Simulation summary

Formula  Symmetry  System  Method  Remark  Result
In2GaAlO6  Cm  -  DFT-LDA  doubtful  hole eff. mass (directional harmonic avg.) 8.444 m_0
ordered AlSb0.75As0.25  P-43m, cubic  -  DFT-LDA  -  hole eff. mass (directional harmonic avg.) 0.189 m_0; Hill shear modulus 34.43 GPa; Young's modulus E in the Hill approximation 86.72 GPa; largest normal-mode wavenumber at the simulation cell's Brillouin-zone center 360.0 cm^-1; mixing energy relative to AlAs and AlSb in the F-43m structure 23.54 meV per atom
Be2Zn3S2Te3  Cm, monoclinic  -  GLLB-SC  -  hole eff. mass (directional harmonic avg.) 0.334 m_0
W3MoS7Te  Cm, monoclinic  2D sheet, 1 monolayer  PBE+D3(BJ)  -  hole eff. mass (directional harmonic avg.) 0.517 m_0
ordered CsBr0.5Cl0.5  Fm-3m, cubic  -  GGA-PBEsol  -  hole eff. mass (directional harmonic avg.) 1.150 m_0; Hill shear modulus 9.23 GPa; Young's modulus E in the Hill approximation 23.45 GPa; largest normal-mode wavenumber at the simulation cell's Brillouin-zone center 95.10 cm^-1; mixing energy relative to CsBr and CsCl in the Pm-3m structure 7.824 meV per atom; Poisson's ratio νH in the Hill approximation 0.271
Bi2SeSCl2  Pmc21  -  DFT-LDA  -  hole eff. mass (directional harmonic avg.) 0.827 m_0
NaBiO2  I41/amd, tetragonal  -  GGA-PBE  -  hole eff. mass (directional harmonic avg.) 0.255 m_0
CdZn2O3  R3  -  GGA-PBEsol  doubtful: the gap is so narrow that the bands may be inverted  hole eff. mass (directional harmonic avg.) 0.206 m_0
NaSc3HgSbAs3  R3m  -  vdW-DF-C09  -  hole eff. mass (directional harmonic avg.) 0.607 m_0
Hf3SiO8  Immm, orthorhombic  -  LAK  -  hole eff. mass (directional harmonic avg.) 1.736 m_0
SnSSe  P3m1, trigonal  2D sheet, number of layers: 4  DFT-LDA  -  hole eff. mass (directional harmonic avg.) 1.476 m_0
MgCd2Pb3O6  Imm2  -  rVV10  doubtful: the gap is so narrow that the bands may be inverted  hole eff. mass (directional harmonic avg.) 1.096 m_0
In2O3 (indium sesquioxide)  Pbcn, orthorhombic  -  r²SCAN  doubtful  hole eff. mass (directional harmonic avg.) 2.041 m_0
Ca2Mg4As3N  Cm, monoclinic  -  GGA-PBE  -  hole eff. mass (directional harmonic avg.) 0.311 m_0; Hill shear modulus 30.38 GPa; Young's modulus E in the Hill approximation 75.22 GPa; largest normal-mode wavenumber at the simulation cell's Brillouin-zone center 406.4 cm^-1; mixing energy relative to CaMg2N2 and CaMg2As2 in the P-3m1 structure 108.6 meV per atom; Poisson's ratio νH in the Hill approximation 0.238
Sc2InAl3Mg3O12  Cm, monoclinic  -  GGA-PBEsol  doubtful  hole eff. mass (directional harmonic avg.) 2.391 m_0
ZrGeSi4N8  F-43m, cubic  -  GFN1-xTB (tight binding)  doubtful  hole eff. mass (directional harmonic avg.) 3.614 m_0
PbSi2Ge2C5  R3m  -  r2SCAN+rVV10  -  hole eff. mass (directional harmonic avg.) 0.481 m_0
CaMg2S3O12  P63/m  -  LAK  doubtful  hole eff. mass (directional harmonic avg.) 4.706 m_0
Hf2Sn2Se3S5  Cm, monoclinic  -  PBE+D3(BJ)  -  hole eff. mass (directional harmonic avg.) 0.599 m_0; mixing energy relative to HfSnS4 and HfSnSe4 in the P3m1 structure -5.938 meV per atom
rhombohedral germanium monoselenide  -  2D sheet, 1 monolayer  DFT-LDA  -  hole eff. mass (directional harmonic avg.) 2.588 m_0
ordered GaSe0.5S0.5  R3m, rhombohedral  2D sheet, 1 monolayer  GGA-PBE  -  hole eff. mass (directional harmonic avg.) 2.943 m_0
2H-tin(IV) sulfide  -  2D sheet, number of layers: 3  PBE+D3(BJ)  -  hole eff. mass (directional harmonic avg.) 1.969 m_0
Sc3InGa2Al2O12  R3, rhombohedral  -  PW91  doubtful  hole eff. mass (directional harmonic avg.) 2.286 m_0
PbCdSSe  R3m, rhombohedral  -  GGA-PBEsol  -  hole eff. mass (directional harmonic avg.) 0.559 m_0
Pb4HfZrSn2O12  Amm2  -  TPSS  -  hole eff. mass (directional harmonic avg.) 0.627 m_0
HfZrSSe3  Pm, monoclinic  -  PBE+D3(BJ)  doubtful: the gap is so narrow that the bands may be inverted  hole eff. mass (directional harmonic avg.) 0.297 m_0
AuGaGeTe2Se2  C2, monoclinic  -  PBE+D3(BJ)  -  hole eff. mass (directional harmonic avg.) 0.095 m_0
Ga2AlInO6  Cm, monoclinic  -  PBE+D3  doubtful  hole eff. mass (directional harmonic avg.) 3.903 m_0
BaH2GeO4  I-42d  -  r²SCAN  doubtful  hole eff. mass (directional harmonic avg.) 4.633 m_0
BPC2  P2221, orthorhombic  -  vdW-DF-cx  -  hole eff. mass (directional harmonic avg.) 0.296 m_0
3R-tungsten disulphide  R3m, rhombohedral  2D sheet, number of layers: 2  PBE+D3(BJ)  -  hole eff. mass (directional harmonic avg.) 0.892 m_0
NaH4N3C3O4  P-1, triclinic  -  PBE+D3(BJ)  doubtful  hole eff. mass (directional harmonic avg.) 6.689 m_0